First-principles data

We ran Boltzmann equation in r2SCAN on LaGa2H2 (space group P-3m1) and found that its relative coherence contribution to the lattice thermal conductivity at 300 K (BTE, r2SCAN) is 2.02 % and its average frequency-normalised phonon linewidth at 300 K (Boltzmann transport, r2SCAN) is 6.96 %.

We ran Boltzmann equation in r2SCAN on BaMg2F6 (space group P4/mmm, tetragonal) and found that its relative coherence contribution to the lattice thermal conductivity at 300 K (BTE, r2SCAN) is 11.79 %, its ratio of maximum to minimum directional lattice thermal conductivity at 300 K from the Boltzmann transport equation with the r2SCAN functional is 2.03, its r2SCAN BTE phonon thermal conductivity κ_ph in the direction of poorest heat conduction at 300 K is 2.23 W/(m·K), its average frequency-normalised phonon linewidth at 300 K (Boltzmann transport, r2SCAN) is 5.35 % and its average lattice thermal conductivity at 300 K (r2SCAN) is 3.76 W/(m·K).

We ran Boltzmann equation in r2SCAN+D4 on MoTeSe (space group P-3m1, trigonal) and found that its relative coherence contribution to the lattice thermal conductivity at 300 K (BTE, r2SCAN) is 0.00 %, its r2SCAN BTE lattice thermal conductivity at 300 K, averaged over x, y and z is 21.75 W/(m·K), its mean relative phonon linewidth at 300 K (dispersion-corrected r2SCAN) is 0.4 %, its lattice thermal conductivity along the least conductive direction at 300 K (dispersion-corrected r2SCAN) is 1.48 W/(m·K) and its ratio of maximum to minimum directional lattice thermal conductivity at 300 K from the Boltzmann transport equation with the r2SCAN functional is 21.50.

When CuGa3As2Te2 (space group P-4m2, tetragonal) is calculated with Boltzmann equation in r2SCAN, the relative coherence contribution to the lattice thermal conductivity at 300 K (BTE, r2SCAN) is 0.42 %, the ratio of maximum to minimum directional lattice thermal conductivity at 300 K from the Boltzmann transport equation with the r2SCAN functional is 1.62, the r2SCAN BTE phonon thermal conductivity κ_ph in the direction of poorest heat conduction at 300 K is 9.42 W/(m·K), the mean fractional phonon linewidth ⟨Γ/ω⟩ at T = 300 K from r²SCAN is 0.7 % and the r2SCAN BTE lattice thermal conductivity at 300 K, averaged over x, y and z is 13.34 W/(m·K).

Experiment gives SiC (phase not stated) a thermal conductivity of 4.9 W/(cm K) (approximate). We ran Boltzmann equation in r2SCAN on 27R-SiC and found that its relative coherence contribution to the lattice thermal conductivity at 300 K (BTE, r2SCAN) is 0.38 %, its κ_L,max/κ_L,min (r2SCAN, 300 K) is 1.32, its lattice thermal conductivity along the least conductive direction at 300 K (r2SCAN) is 302.85 W/(m·K), its mean fractional phonon linewidth ⟨Γ/ω⟩ at T = 300 K from r²SCAN is 0.1 % and its r2SCAN BTE lattice thermal conductivity at 300 K, averaged over x, y and z is 366.86 W/(m·K).

When MgTi(BO3)2 (space group R-3, rhombohedral) is calculated with Boltzmann equation in r2SCAN, the relative coherence contribution to the lattice thermal conductivity at 300 K (BTE, r2SCAN) is 2.46 %, the ratio of maximum to minimum directional lattice thermal conductivity at 300 K from the Boltzmann transport equation with the r2SCAN functional is 1.48, the r2SCAN BTE phonon thermal conductivity κ_ph in the direction of poorest heat conduction at 300 K is 10.00 W/(m·K), the average frequency-normalised phonon linewidth at 300 K (Boltzmann transport, r2SCAN) is 0.97 % and the average lattice thermal conductivity at 300 K (r2SCAN) is 13.23 W/(m·K).

When half-Heusler ThRhSb is calculated with Boltzmann equation in r2SCAN, the relative coherence contribution to the lattice thermal conductivity at 300 K (BTE, r2SCAN) is 2.55 %, the ratio of maximum to minimum directional lattice thermal conductivity at 300 K from the Boltzmann transport equation with the r2SCAN functional is 1.00, the r2SCAN BTE phonon thermal conductivity κ_ph in the direction of poorest heat conduction at 300 K is 3.80 W/(m·K), the average frequency-normalised phonon linewidth at 300 K (Boltzmann transport, r2SCAN) is 1.54 % and the average lattice thermal conductivity at 300 K (r2SCAN) is 3.8 W/(m·K).

When Rb2MgTe2 (space group Ibam, orthorhombic) is calculated with Boltzmann equation in r2SCAN+rVV10, the relative coherence contribution to the lattice thermal conductivity at 300 K (BTE, r2SCAN) is 11.60 %, the ratio of maximum to minimum directional lattice thermal conductivity at 300 K from the Boltzmann transport equation with the r2SCAN functional is 2.17, the r2SCAN BTE phonon thermal conductivity κ_ph in the direction of poorest heat conduction at 300 K is 0.54 W/(m·K), the average frequency-normalised phonon linewidth at 300 K (Boltzmann transport, r2SCAN) is 3.01 % and the r2SCAN BTE lattice thermal conductivity at 300 K, averaged over x, y and z is 0.78 W/(m·K).

Experiment gives Sc2SiO5 (C2/c) a thermal conductivity of 7.5 W/(m K) (monoclinic C2/c, single crystal, 303 K, undoped). When X2-Sc2SiO5 is calculated with Boltzmann equation in r2SCAN, the relative coherence contribution to the lattice thermal conductivity at 300 K (BTE, r2SCAN) is 24.14 %, the ratio of maximum to minimum directional lattice thermal conductivity at 300 K from the Boltzmann transport equation with the r2SCAN functional is 1.22, the r2SCAN BTE phonon thermal conductivity κ_ph in the direction of poorest heat conduction at 300 K is 3.29 W/(m·K), the mean fractional phonon linewidth ⟨Γ/ω⟩ at T = 300 K from r²SCAN is 2.7 % and the average lattice thermal conductivity at 300 K (r2SCAN) is 3.57 W/(m·K).

We ran Boltzmann equation in r2SCAN on Ca2SnO4 (space group Pbam, orthorhombic) and found that its relative coherence contribution to the lattice thermal conductivity at 300 K (BTE, r2SCAN) is 3.08 %, its ratio of maximum to minimum directional lattice thermal conductivity at 300 K from the Boltzmann transport equation with the r2SCAN functional is 1.94, its r2SCAN BTE phonon thermal conductivity κ_ph in the direction of poorest heat conduction at 300 K is 8.71 W/(m·K), its average frequency-normalised phonon linewidth at 300 K (Boltzmann transport, r2SCAN) is 1.42 % and its average lattice thermal conductivity at 300 K (r2SCAN) is 11.48 W/(m·K).

When Ruddlesden-Popper Ba2ZrO4 (space group I4/mmm, tetragonal) is calculated with Boltzmann equation in r2SCAN, the relative coherence contribution to the lattice thermal conductivity at 300 K (BTE, r2SCAN) is 8.38 %, the ratio of maximum to minimum directional lattice thermal conductivity at 300 K from the Boltzmann transport equation with the r2SCAN functional is 1.32, the lattice thermal conductivity along the least conductive direction at 300 K (r2SCAN) is 2.98 W/(m·K), the average frequency-normalised phonon linewidth at 300 K (Boltzmann transport, r2SCAN) is 4.65 % and the r2SCAN BTE lattice thermal conductivity at 300 K, averaged over x, y and z is 3.62 W/(m·K).

We ran Boltzmann equation in r2SCAN on LiBC (space group P63/mmc) and found that its relative coherence contribution to the lattice thermal conductivity at 300 K (BTE, r2SCAN) is 0.39 %, its ratio of maximum to minimum directional lattice thermal conductivity at 300 K from the Boltzmann transport equation with the r2SCAN functional is 4.76, its r2SCAN BTE phonon thermal conductivity κ_ph in the direction of poorest heat conduction at 300 K is 27.12 W/(m·K), its average frequency-normalised phonon linewidth at 300 K (Boltzmann transport, r2SCAN) is 0.70 %, its r2SCAN BTE lattice thermal conductivity at 300 K, averaged over x, y and z is 95.16 W/(m·K) and its mean phonon thermal conductivity κ_ph at 300 K and 20 nm grain size calculated with the r2SCAN functional is 28.3 W/(m·K).

We ran Boltzmann equation in r2SCAN+rVV10 on ordered Mg0.5Hg0.25Cd0.25Se (space group I-42m, tetragonal) and found that its relative coherence contribution to the lattice thermal conductivity at 300 K (BTE, r2SCAN) is 6.00 %, its ratio of maximum to minimum directional lattice thermal conductivity at 300 K from the Boltzmann transport equation with the r2SCAN functional is 1.72, its r2SCAN BTE phonon thermal conductivity κ_ph in the direction of poorest heat conduction at 300 K is 1.28 W/(m·K), its average frequency-normalised phonon linewidth at 300 K (Boltzmann transport, r2SCAN) is 2.50 % and its direction-averaged lattice thermal conductivity κ_L at 300 K from dispersion-corrected r2SCAN is 1.9 W/(m·K).

When FeSi-type RuSi (space group P2_13, cubic) is calculated with Boltzmann equation in r2SCAN, the relative coherence contribution to the lattice thermal conductivity at 300 K (BTE, r2SCAN) is 1.05 %, the ratio of maximum to minimum directional lattice thermal conductivity at 300 K from the Boltzmann transport equation with the r2SCAN functional is 1.00, the r2SCAN BTE phonon thermal conductivity κ_ph in the direction of poorest heat conduction at 300 K is 16.03 W/(m·K), the average frequency-normalised phonon linewidth at 300 K (Boltzmann transport, r2SCAN) is 0.65 %, the r2SCAN BTE lattice thermal conductivity at 300 K, averaged over x, y and z is 16.03 W/(m·K) and the mean phonon thermal conductivity κ_ph at 300 K and 50 nm grain size calculated with the r2SCAN functional is 7.4 W/(m·K).

When Zn2TaN3 (space group Cmc2_1, orthorhombic) is calculated with Boltzmann equation in r2SCAN, the relative coherence contribution to the lattice thermal conductivity at 300 K (BTE, r2SCAN) is 0.81 %, the ratio of maximum to minimum directional lattice thermal conductivity at 300 K from the Boltzmann transport equation with the r2SCAN functional is 1.17, the r2SCAN BTE phonon thermal conductivity κ_ph in the direction of poorest heat conduction at 300 K is 21.49 W/(m·K), the average frequency-normalised phonon linewidth at 300 K (Boltzmann transport, r2SCAN) is 0.82 %, the r2SCAN BTE lattice thermal conductivity at 300 K, averaged over x, y and z is 22.86 W/(m·K) and the mean phonon thermal conductivity κ_ph at 300 K and 20 nm grain size calculated with the r2SCAN functional is 5.46 W/(m·K).

We ran Boltzmann equation in r2SCAN on Cd3Te2Se (space group Cc, monoclinic) and found that its relative coherence contribution to the lattice thermal conductivity at 300 K (BTE, r2SCAN) is 4.00 %, its ratio of maximum to minimum directional lattice thermal conductivity at 300 K from the Boltzmann transport equation with the r2SCAN functional is 1.14, its r2SCAN BTE phonon thermal conductivity κ_ph in the direction of poorest heat conduction at 300 K is 3.78 W/(m·K), its average frequency-normalised phonon linewidth at 300 K (Boltzmann transport, r2SCAN) is 2.90 % and its average lattice thermal conductivity at 300 K (r2SCAN) is 4.06 W/(m·K).